First-principles data

1. Sc2WRu3 (space group Cmmm): r2SCAN Drude plasma frequency 4.06 eV, rms Fermi velocity ⟨v_F²⟩^(1/2) 6.23 ×10⁵ m/s, ρ_0λ product 19.4 ×10⁻¹⁶ Ω m², minimum plasma energy ħω_p 3.03 eV, maximum plasma frequency 4.65 eV, product of bulk resistivity and mean free path (ρ_0λ) along the optimal axis 14.6 ×10⁻¹⁶ Ω m²
2. MgAg3Sn2 (space group Cmcm): r2SCAN imaginary part of the interband dielectric function at 0.5 eV 121, imaginary part of the interband dielectric function at 0.75 eV 85, imaginary part of the interband dielectric function at 1 eV 56, imaginary part of the interband dielectric function at 1.25 eV 44, imaginary part of the interband dielectric function at 1.5 eV 33, imaginary part of the interband dielectric function at 2 eV 20
3. Eu2(AsO4)(CO3) (space group P-1): r2SCAN volume 12.9 Å^3/atom
4. MgPdInSn (space group P3m1): r2SCAN Re(ε) at 633 nm -11, imaginary part of the dielectric function at 633 nm 32
5. La2Ni4GeAs3 (space group P-4m2): r2SCAN abs(C_Q) for Ge 60.8 MHz, frequency of the uppermost Ge NQR line 10.1 MHz
6. Ba2RhSbO6 (space group Fm-3m): r2SCAN C11 312 GPa, C12 81.6 GPa, C44 87.8 GPa
7. BaMg3Pt (space group Pm-3m): r2SCAN unscreened Drude plasma energy 3.39 eV, position of the lowest plasmon resonance 9.60 eV, solar absorptance of an opaque sample 52 %, visible light transmittance of a 10 nm film 28 %, mean imaginary dielectric constant ε₂ due to interband transitions at wavelengths of 800 to 2500 nm 10
8. Ta3VS6 (space group P6_322): r2SCAN volume 17.6 Å^3/atom
9. La7Co2Zn2 (space group Cmmm): r2SCAN minimum Zn–Zn interatomic distance 2.44 Å, minimum La–Co interatomic distance 2.71 Å
10. LaCu2InGe (space group P4/nmm): r2SCAN imaginary part of the interband dielectric function at 0.5 eV 37, imaginary part of the interband dielectric function at 0.75 eV 33, imaginary part of the interband dielectric function at 1 eV 23, imaginary part of the interband dielectric function at 1.25 eV 16, imaginary part of the interband dielectric function at 1.5 eV 10, imaginary part of the interband dielectric function at 2 eV 16
11. Ba2BiO4 (space group C2): r2SCAN b-axis electron effective mass 0.26 m₀, electron effective mass along c 0.30 m₀
12. Cs2TlInBr6 (space group P2_1/c): r2SCAN+rVV10 minimum In–Br interatomic distance 2.69 Å, minimum Tl–Br interatomic distance 3.14 Å, minimum Cs–Br interatomic distance 3.62 Å